crystal	space group	system	functional	result
C4H4N2O3	P-1	at 3 GPa	rVV10	electron effective mass 1.92 mₑ
Cu2MnSbS4	Fmm2	↑↑↓	r2SCAN	N(E) within ~0.4 eV of EF 0.368 states/eV per atom; electron spin polarization in an energy window around EF 13.69 %; maximum local spin moment 3.917 μ_B